{"compound": "rock-salt barium oxide", "space_group": "Fm-3m", "method": "optB88-vdW", "calculated maximum gap around the Fermi energy [eV]": 2.067, "calculated HOMO-LUMO energy gap ΔEHL [eV]": 2.067, "lab value": "band gap 4.0 eV (rocksalt)"}
{"compound": "HfZrTaSe6", "space_group": "Cm", "method": "DFT-LDA", "mean density of states in a window of roughly ±0.2 eV centred on EF [states/eV per atom]": 0.329}
{"compound": "LuYTa2O8", "space_group": "C2", "system": "nitrogen-for-oxygen substitution (site 1 of 4), 12.5% N-doped", "method": "GGA-PBE", "total spin magnetic moment of the cell [μ_B]": 1, "largest local spin magnetic moment μ_spin [μ_B]": 0.784}
{"compound": "MgScPtSi", "space_group": "P63mc", "method": "GGA-PBEsol", "mean atomic volume [Å³ per atom]": 17.3}
{"compound": "TiTaRu2", "space_group": "P4/mmm", "system": "(110) surface, 8.7 Å film", "method": "AM05", "remark": "doubtful: it includes the strain energy of another functional's geometry", "E_surf [J/m2]": 2.68}
{"compound": "NiCdSn2", "space_group": "P-3m1", "system": "(10-10) surface, thickness t = 3.7 Å", "method": "GGA-PBEsol", "mean density of states in a window of roughly ±0.2 eV centred on EF [states/eV per atom]": 0.761}
{"compound": "HfTaSe2Te2", "space_group": "Pm", "method": "PBE+rVV10L", "mean density of states in a window of roughly ±0.4 eV centred on EF [states/eV per atom]": 0.448}
{"compound": "copper(II) bromide", "space_group": "C2/m", "system": "freestanding sheet, thickness of 2 layers", "method": "PBE+D3(BJ)", "cleavage energy [J/m2]": 0.29}
{"compound": "TiTaC2", "space_group": "R-3m", "system": "(10-10) surface, 3.6 Å film", "method": "PET-OMAD-S (machine-learned potential)", "E_surf [J/m2]": 3.20}
{"compound": "bismuth antimonate", "space_group": "Cmmm", "system": "(010) surface, thickness t = 11.2 Å", "method": "GGA-PBE", "nearest-neighbor distance averaged over all atoms [Å]": 2.082, "slab thickness between the outermost nuclei [Å]": 9.775, "smallest interatomic separation [Å]": 1.948}
{"compound": "ordered PtGe0.5Si0.5", "space_group": "Pmn21", "method": "CHGNet 0.3.0 (machine-learned potential)", "mean atomic volume [Å³ per atom]": 16.6}
{"compound": "thortveitite-type indium germanate", "space_group": "C2/m", "method": "GGA-PBE", "calculated energy band gap [eV]": 1.76, "lab value": "band gap 4.43 eV"}
{"compound": "Nb6AsP5", "space_group": "Imm2", "system": "(010) surface, 15.0 Å film", "method": "GGA-PBE", "mean density of states in a window of roughly ±0.2 eV centred on EF [states/eV per atom]": 0.442}
{"compound": "LaScAlGaO6", "space_group": "R3", "method": "r²SCAN", "remark": "doubtful", "directionally averaged hole effective mass (harmonic mean) [mₑ]": 1.968}
{"compound": "PtPd2", "space_group": "P-3m1", "system": "nickel-for-palladium substitution (next to 12 Pd), on 1 of 16 sublattice sites", "method": "PET-OMat-S (machine-learned potential)", "substitution energy [eV]": 0.13}
{"compound": "cadmium metavanadate", "space_group": "C2/m", "system": "(010) surface, thickness t = 5.4 Å", "method": "r²SCAN", "valence band maximum below the vacuum level [eV]": 7.88}
{"compound": "Y2Sc4AlInN8", "space_group": "P-1", "method": "LAK", "remark": "doubtful: it includes the strain energy of another functional's geometry", "formation energy referenced to the C2/m phases of YSc2InN4 and YSc2AlN4 [meV atom⁻¹]": 10.80}
{"compound": "TiSiC2", "space_group": "P3m1", "system": "(11-20) surface, thickness t = 6.5 Å", "method": "r²SCAN", "conduction band minimum below the vacuum level [eV]": 3.32}
{"compound": "griceite (lithium fluoride)", "system": "neutral lithium vacancy, 54-atom simulation cell, Li-rich chemical potentials", "method": "DFT-LDA", "remark": "doubtful: it includes the strain energy of another functional's geometry", "ΔEf [eV]": 7.09}
{"compound": "ordered InSe0.5S0.5", "space_group": "P-6m2", "system": "nitrogen-for-sulfur substitution, on 1 of 8 sublattice sites", "method": "PBE+D3(BJ)", "lattice parameter a [Å]": 3.937, "unit cell dimension c [Å]": 16.30, "mean distance between the dopant and its 3 nearest neighbours [Å]": 2.160, "volume change per atom [%]": -2.412}
{"compound": "Zr2Ir", "space_group": "I4/mcm", "system": "(101) surface, thickness t = 8.5 Å", "method": "r²SCAN", "nearest-neighbor distance averaged over all atoms [Å]": 2.664, "slab thickness between the outermost nuclei [Å]": 7.021, "smallest interatomic separation [Å]": 2.634}
{"compound": "ordered Ge1.5Si1.5N4", "space_group": "C2", "system": "boron-for-silicon substitution (site 2 of 2), on 1 of 6 sublattice sites", "method": "DFT-LDA", "remark": "doubtful: the moment doesn't fit the electron count, so bands are partly filled on this k-mesh", "total spin magnetic moment of the cell [μ_B]": 0.850, "largest local spin magnetic moment μ_spin [μ_B]": 0.092}
{"compound": "beta-Sn-type indium antimonide", "method": "RPBE+D3", "calculated energy band gap [eV]": 0.00, "lab value": "InSb (cubic, F-43m): band gap 0.18 eV (300 K)"}
{"compound": "La2Co3", "space_group": "Cmce", "system": "(110) surface, thickness t = 8.5 Å", "method": "GGA-PBEsol", "mean density of states in a window of roughly ±0.2 eV centred on EF [states/eV per atom]": 1.017, "spin polarisation near the Fermi level [%]": -39.18, "largest local spin magnetic moment μ_spin [μ_B]": 1.116}